{"formula": "SiC (silicon carbide)", "sg": "P63mc, No. 186", "case": "substitutional B on the C site at the C-core 30° Shockley partial in the basal plane, 4H polytype, Burgers vector 1/3⟨1-100⟩, line along ⟨11-20⟩, glide plane (0001), core structure: glide set, with its core atoms paired along the line, one defect per 12.3 Å of line", "xc": "dielectric-dependent r2SCAN hybrid on r2SCAN geometries", "remark": "the same calculation in r2SCAN missed its lab check in Si", "binding energy to the dislocation (positive if they attract, charge -1) [eV]": 0.91}
{"formula": "GaAs", "sg": "F-43m", "case": "Mg on Ga's site at the As core of the 90° Shockley partial, Burgers vector 1/6⟨112⟩, line along ⟨110⟩, glide plane (111), core structure: glide set, with the double-period reconstruction, one defect per 16.0 Å of line", "xc": "HSE06 on r2SCAN geometries", "remark": "the same calculation in r2SCAN missed its lab check in Si; includes the potential of a charged line, which depends on the cell", "binding energy to the dislocation (positive if they attract, Fermi level 0.25 eV above the valence band) [eV]": 0.79, "binding energy to the dislocation (positive if they attract, Fermi level 1.11 eV above the valence band) [eV]": 0.79}
{"formula": "Si", "sg": "Fd-3m", "case": "interstitial Zn at the Frank partial of interstitial type, Burgers vector 1/3⟨111⟩, line along ⟨110⟩, fault plane (111), core structure: 5/7 ring, with every atom fourfold, one defect per 15.4 Å of line", "xc": "HSE06 on r2SCAN geometries", "remark": "the same calculation in r2SCAN missed its lab check", "binding energy to the dislocation (positive if they attract, Fermi level at mid-gap, charge 0 at the core and +1 in the bulk) [eV]": 1.34, "binding energy to the dislocation (positive if they attract, charge +1) [eV]": 1.06, "binding energy to the dislocation (positive if they attract, charge 0) [eV]": 1.51}